Calculations on PtTe in R-3m (under -1% of biaxial strain in the (0001) plane) with DFT-PBE yield a near-Fermi-level density of states (DOS, window half-width ≈ 0.4 eV) of 0.481 states/eV per atom.
Calculations on Ti<sub>2</sub>AuCu in P4mm with DFT-r2SCAN yield a near-Fermi-level density of states (DOS, window half-width ≈ 0.4 eV) of 0.535 states/eV per atom.
Calculations on a neutral silicon-site vacancy (VSi) (5-fold site) in SrAuSi<sub>3</sub> in I4mm (25-atom cell) with DFT-PBEsol yield a near-Fermi-level density of states (DOS, window half-width ≈ 0.4 eV) of 0.279 states/eV per atom.
Calculations on silver-site cadmium (CdAg) (14-fold site) in SrAg<sub>4</sub>Sb<sub>2</sub> in R-3m (25% Cd) with r2SCAN+D3(BJ) yield a near-Fermi-level density of states (DOS, window half-width ≈ 0.4 eV) of 0.219 states/eV per atom.
With DFT-PBEsol, we obtain for a neutral niobium-site vacancy (VNb) in A15 triniobium germanide in Pm-3n (32-atom cell) (remark: doubtful) a near-Fermi-level density of states (DOS, window half-width ≈ 0.4 eV) of 0.925 states/eV per atom.
With RPBE, we obtain for Hf<sub>5</sub>Zr<sub>2</sub>NbN<sub>8</sub> in Pm a near-Fermi-level density of states (DOS, window half-width ≈ 0.4 eV) of 0.305 states/eV per atom.
With DFT-PBE, we obtain for Ru<sub>2</sub>PSb in Pmn2<sub>1</sub> a near-Fermi-level density of states (DOS, window half-width ≈ 0.4 eV) of 0.586 states/eV per atom.
With DFT-PBEsol, we obtain for Hf substituting for Nb in NbWSi4 in C2/m (under -3% of biaxial strain in the (001) plane ({101} on the underlying tetragonal axes), 16.7% Hf) a near-Fermi-level density of states (DOS, window half-width ≈ 0.4 eV) of 0.252 states/eV per atom.